DFT results

Q: What does harmonic transition-state theory on r2SCAN+rVV10//rev-vdW-DF2 give for the reaction Ru(C2H5)Cp(CO)2* → Ru(C2H5)Cp(CO)* + CO* on Ru(0001) precovered with 3.8 NH per nm² (lateral cell area: 1.59 nm²) (remark: the same calculation in rev-vdW-DF2 missed its lab check on clean surfaces' barriers; may be too fast, as any rise to the separated fragments isn't counted)?
A: The log10 of the forward rate constant in s⁻¹ at 200 °C is 9.5, the log10 of the forward rate constant in s⁻¹ at 300 °C is 10.2, the log10 of the forward rate constant in s⁻¹ at 400 °C is 10.6 and the log10 of the unblocked reaction probability per gas-surface encounter at 300 °C (no blocking by the layer) is 0.0.